r2SCAN with HSE06's shift gives amorphous Al-Si-Ti-Ba-O (cation ratio Al:Si:Ti:Ba = 47:35:11:7) (remark: a learned potential made the glass) a calculated Tauc bandgap E_g of 4.88 eV and a n at 633 nm of 1.669. r2SCAN+rVV10 gives amorphous Si0.312C0.688:H (20 at.% H, 2.339 g/cm3) (remark: a learned potential made the glass) a Young modulus of 187 GPa, a mean nearest-neighbour bond distance of 1.781 Å, an E_form of 0.280 eV/atom and a pressure of 0.76 GPa. r2SCAN+rVV10 predicts that amorphous indium-arsenic-selenium-sulfur (17 at.% In, 22 at.% As, 24 at.% Se and 37 at.% S) (remark: a learned potential made the glass) has a density of 4.183 g cm⁻³, a Young modulus of 24.7 GPa, a mean coordination of 3.00, a mean nearest-neighbour bond distance of 2.492 Å and an E_form of -0.277 eV/atom. r2SCAN with HSE06's shift gives amorphous Si/Lu-doped HfO2 (8 cation % Si and 6 cation % Lu) (remark: a learned potential made the glass) a calculated Tauc bandgap E_g of 5.50 eV and a n at 633 nm of 2.038. r2SCAN with HSE06's shift predicts that amorphous La-Zr-Hf-Si-O (cation ratio La:Zr:Hf:Si = 47:30:15:8) (remark: a learned potential made the glass) has a calculated Tauc bandgap E_g of 5.31 eV and a n at 633 nm of 2.071. r²SCAN predicts that amorphous La/Hf-doped Al2O3 (13 cation % La and 5 cation % Hf) (remark: a learned potential made the glass) has a static dielectric constant ε_0 of 10.6. r2SCAN+rVV10 gives amorphous Ge/Zn-doped SiO2 (17 cation % Ge and 7 cation % Zn) (remark: a learned potential made the glass) a density of 2.627 g cm⁻³, a Young modulus of 64.0 GPa, a mean cation coordination number of 3.98, a mean nearest-neighbour bond distance of 1.660 Å and an E_form of -2.67 eV/atom. r2SCAN+D3 gives amorphous arsenic-tellurium-selenium (27 at.% As, 10.9 at.% Te and 62 at.% Se) (remark: a learned potential made the glass) an E_form of 0.0129 eV/atom. r²SCAN predicts that amorphous ZTO (Zn:Sn = 72:28) (remark: a learned potential made the glass) has a static dielectric constant ε_0 of 14.2. r2SCAN+rVV10 predicts that amorphous La49Zr24Sr21Hf6 oxide (remark: a learned potential made the glass) has a density of 5.751 g cm⁻³, a Young modulus of 83.2 GPa, a mean cation coordination number of 6.20, a mean nearest-neighbour bond distance of 2.375 Å and an E_form of -3.59 eV/atom. r²SCAN predicts that amorphous Sn-Hf-In-Ga-O (cation ratio Sn:Hf:In:Ga = 29:27:24:20) (remark: a learned potential made the glass) has a static dielectric constant ε_0 of 15.8. r²SCAN gives amorphous Si31Zr3.1O61.3N4.6 (remark: a learned potential made the glass) a static dielectric constant ε_0 of 4.69.